## As dangling bond (backed by one Al, one Ga and one In) with Se in place of the As near the interface of Al2O3 on As-terminated In0.5Ga0.5As(001), interface 1 (Al2O3 on the upper As-terminated In0.5Ga0.5As(001) face), 1.1 Å into the In0.5Ga0.5As
DFT-HSE06 results
remark: one site in one model; shallow levels aren't counted
stable charge state q for E_F anywhere in the In0.5Ga0.5As band gap: 0.00 e